Task: estimate the AFQMC on the volume (with the RPA's size correction) result for BeMoN2 (R3m).
Answer: equilibrium volume V0 from auxiliary-field QMC 8.84 Å3/atom, volume correction ΔV/V from AFQMC 0.6 % and AFQMC bulk modulus 276 GPa

Q: What does DFT-r2SCAN give for AgInS2 (P6_3mc)?
A: The computed Eg^dir is 1.28 eV.
Experiment gives AgInS2 (chalcopyrite, I-42d) a band gap of 1.9 eV (direct, at unspecified low temperature, electroreflectance).